Formula & Symmetry & Case & Method & Remark & Result \\
\hline
H_i in a-In-Ga-O (In:Ga = 1:1) & - & 180-atom sample no. 5 & HSE06 (relaxed in HSE06) & a learned potential made the glass; not checked against measurements; the RPA puts such levels lower in energy & transition level below conduction band (+1/-1, between each charge's most stable site, counting only the hydride at -1) -0.96 eV; transition level below conduction band (+1/-1, between each charge's most stable site) -0.63 eV \\
Ruddlesden-Popper Ca2HfO4 & - & (001) film at -2% biaxial strain, space group Pbca & DD-PBE0 on r2SCAN+rVV10 geometries & not checked against measurements & theoretical band gap 6.96 eV \\
[MoO₂(C₄H₄O₅)(H₂O)₂] in aqueous solution & - & distorted octahedral, singlet, ligand bound by 1 alcohol O and 1 carboxyl O, protonated at carboxyl O; ligand, in any protonation state: L-malate & ωB97M-V/SMD//B3LYP-D4 with no outer waters & - & HOMO energy -10.130 eV; LUMO energy (may be a diffuse state) -0.369 eV; continuum solvation energy -157.0 kJ/mol; dipole moment 6.93 D \\
Fe(CO)₃⁻ formation from gaseous Fe(CO)₄ by electron-induced dipolar dissociation with loss of CO⁺ & - & - & r2SCAN-D4//ωB97X-D3(BJ) & not checked against measurements; a ground state's spin is unsure & thermochemical threshold energy at 0 K 13.59 eV \\
amorphous InGaZnO_x (In/Ga/Zn molar ratio 1/2/1) & - & Ga atom (bonded to 4 O; 3.45 Å from the defect) at an O vacancy (charge +2; the missing O was bonded to 1 In and 2 Ga; nearest metals Ga at 2.1 Å, In at 2.4 Å, Ga at 2.5 Å, Ga at 3.2 Å and Ga at 3.4 Å) & LAK on r2SCAN geometries & such values missed their lab check; a learned potential made the glass & quadrupole coupling C_Q of ⁷¹Ga 6.8 MHz \\
ferroelectric Pca2_1 ZrO₂(001) film sandwiched between Ru(0001) electrodes under short-circuit conditions & - & 8 cation planes thick, hcp Ru strained to fit the film, abrupt single-domain model, polarization counted from cubic fluorite, at the interface that the polarization points toward & r2SCAN+rVV10 & not checked against measurements; the electrode is strained by up to 5.5% & distance from the film's outermost cations to the electrode's first plane 2.54 Å; buckling of the electrode's first plane 0.29 Å; Bader charge of the nearer half of the electrode -1.38 e/nm²; mean Bader charge of the film's outermost O -1.25 e; greatest height of the film's O beyond its outermost cations 0.47 Å \\
amorphous InGaZnO_x (In/Ga/Zn molar ratio 2/3/1) & - & O atom (bonded to 2 In and 1 Zn at 1.85 to 2.14 Å), defect-free, quenched sample 1 & r2SCAN with semicore states & such values missed their lab check; a learned potential made the glass & quadrupole coupling C_Q of ¹⁷O 3.13 MHz \\
amorphous Si₃N₄ with 4.3×10¹⁴ cm⁻² NH₂ and 4.3×10¹⁴ cm⁻² NH & - & reaction [CHO2]* + Ru(tmm)(CO)3 → [CHO2]Ru(tmm)(CO)2* + CO (Ru(tmm)(CO)3 = tricarbonyl(trimethylenemethane)ruthenium) at a full inhibitor layer of HCOOH (bound by HCOOH + NH2* → CHO2* + NH3; 4.3 per nm²), 1.16 nm² cell, gas at 10 Pa & transition-state theory on ωB97M-V//r2SCAN+rVV10 & not checked against measurements; an unconfirmed saddle; its edge-sharing tetrahedra may be unusually reactive; one patch of a glass that a learned potential made; the slab has a lower form; with estimated vibrations & log10 of the net rate per site in s⁻¹, ignoring competing reactions (150 °C) -13.8; log10 of the net rate per site in s⁻¹, ignoring competing reactions (250 °C) -11.2; log10 of the net rate per site in s⁻¹, ignoring competing reactions (350 °C) -9.4 \\
amorphous indium gallium oxide with an atomic In:Ga ratio of 3:1 & - & In atom (neighbours O at 2.06, 2.08, 2.08 and 2.17 Å; nearest metal Ga at 3.15 Å; 2.14 Å from the defect) with the most spin in its sphere at an O vacancy (charge +1; the missing O was bonded to 3 In; nearest metals In at 2.1 Å, In at 2.3 Å, In at 2.4 Å, In at 2.8 Å and Ga at 3.7 Å) & LAK on r2SCAN geometries & not checked against measurements; a learned potential made the glass; it may ionize in a larger cell; the isotropic part lacks core polarization; this form is never the stable one in HSE06 & isotropic ¹¹⁵In hyperfine coupling 1227 MHz; principal ¹¹⁵In hyperfine value (smallest in size) 1182 MHz; principal ¹¹⁵In hyperfine value (middle in size) 1183 MHz; principal ¹¹⁵In hyperfine value (largest in size) 1317 MHz \\
(101) face of α-cristobalite (SiO₂) bearing 4.9 single silanol groups per square nanometer & - & aniline adsorbed, 1.63 nm² cell & r2SCAN+rVV10 & - & change in the cell's dipole moment on adsorption (positive if its positive end points outward) 0.36 e Å; zero-point correction to the adsorption energy 0.05 eV; harmonic entropy of adsorption (250 °C, 1 bar) -177 J/(mol K) \\
outward migration of nitrogen at Mo(110) & - & the most weakly bound atom of an adsorbed layer of 10.7 N atoms/nm² (6 per cell), with the others left on the surface, from its most stable site 2.15 to 4.3 Å deep to that up to 2.15 Å deep & rev-vdW-DF2 + harmonic transition-state theory & not checked against measurements; a whole plane shifted sideways, so it may depend on the slab's size & log10 of the rate constant in s⁻¹ (200 °C) 1.2; log10 of the rate constant in s⁻¹ (300 °C) 3.3; log10 of the rate constant in s⁻¹ (400 °C) 4.7 \\
amorphous InGaZnO4 of low density (5.53 g/cm³) & - & O atom (bonded to 2 In and 1 Zn; 3.43 Å from the defect) at an O vacancy (charge 0; the missing O was bonded to 1 In, 2 Ga and 1 Zn; nearest metals Zn at 1.5 Å, Ga at 1.7 Å, Ga at 2.3 Å, In at 2.4 Å and Ga at 3.7 Å) & LAK on r2SCAN geometries & such values missed their lab check; a learned potential made the glass & quadrupole coupling C_Q of ¹⁷O 4.60 MHz \\
amorphous InGaZnO_x (In/Ga/Zn molar ratio 4/2/3) & - & O atom (bonded to 3 In and 1 Zn; 2.88 Å from the defect) at an O vacancy holding one H (charge +1; as H on metal; the missing O was bonded to 1 In, 1 Ga and 2 Zn; nearest metals Zn at 1.8 Å, Zn at 2.1 Å, In at 2.5 Å, Ga at 2.9 Å and Zn at 3.4 Å) & HSE06 on r2SCAN geometries & such values missed their lab check; a learned potential made the glass; the sign means little, as η is near 1 & quadrupole coupling C_Q of ¹⁷O -2.47 MHz \\
CaSi₂ & R3̄m & silicon monovacancy, the 6c Si site whose nearest neighbor is Si at 2.38 Å & RPBE + defect scattering theory & not checked against measurements & residual resistivity in the dilute limit (averaged over directions) 83.0 μΩ cm per at.% \\
gaseous ZnCl2(NCMe) & - & name: (acetonitrile)dichlorozinc & binary-encounter-Bethe (BEB) theory on Hartree-Fock orbitals with an ωB97M-V threshold & not checked against measurements & peak total electron-impact ionization cross section 14.9 Å²; electron energy at the peak of the ionization cross section 76 eV \\
BaNb₇O₉ & P4/mmm & r2SCAN structure & r2SCAN + Boltzmann transport with a constant mean free path & this method missed its lab check; the bands' parts of the mean Hall coefficient nearly cancel, so unequal scattering could change even its sign; so anisotropic that a polycrystal's value can lie far from the mean & ordinary weak-field Hall coefficient at 295 K (negative if electron-like) (field along a) 5.37 ×10⁻¹⁰ m³/C; ordinary weak-field Hall coefficient at 295 K (negative if electron-like) (field along c) -6.10 ×10⁻¹⁰ m³/C; ordinary weak-field Hall coefficient at 295 K (negative if electron-like) (averaged over directions) 1.55 ×10⁻¹⁰ m³/C \\